DFT results

- Zr-Co-Ga compound Zr$_{3}$Co$_{2}$Ga$_{4}$ (C2/m, monoclinic): MACE-MPA-0 (machine-learned potential) lowest optical phonon at the zone centre (negative if imaginary) 74.27 cm⁻¹
- Hf$_{2}$Zr$_{2}$S$_{3}$Se$_{5}$ (P1, triclinic), neutral missing Zr atom (next to 4 S and 2 Se), 24-atom cell: HISS (remark: doubtful: the cell, or its vacuum, may be too small for this result) calculated widest gap near the Fermi level 1.385 eV, calculated gap between filled and empty levels 1.385 eV
- lead cadmium tin sulfide Pb$_{3}$CdSn$_{2}$S$_{6}$ (P-1, triclinic), Sb replacing Pb (site 1 of 2), 1 in 9: HSE06 calculated widest gap near the Fermi level 0.764 eV, calculated gap between filled and empty levels 0.000 eV
- Co2PtSi2 (P4/mbm), (100) surface, 9.9 Å film: LDA net moment 0.09 μB/atom
- calcium lanthanum aluminum silicide CaLaAl$_{2}$Si$_{2}$ (P-3m1, trigonal), Zr replacing Ca, 1 in 4: PBEsol density of states within about 0.4 eV of the Fermi level 0.382 states/eV per atom
- zirconium oxide (ZrO$_{2}$) (P4$_{2}$/nmc, tetragonal), Lu replacing Zr, 1 in 8: HSE06 calculated widest gap near the Fermi level 5.367 eV, calculated gap between filled and empty levels 0.000 eV, net spin moment of the cell 1 μB, largest spin moment on one atom 0.069 μB; vs measured: undoped ZrO2 (tetragonal, P42/nmc): band gap 5.8 eV
- mercury zinc cadmium sulfide Hg$_{2}$ZnCdS$_{4}$ (Cm, monoclinic): MS-B86bl volume 24.7 Å³/atom
- Sr-Ca-Au-Zn compound SrCaAuZn (Amm2, orthorhombic): PET-OMAD-S (machine-learned potential) (remark: without LO-TO splitting) top optical phonon 164 cm-1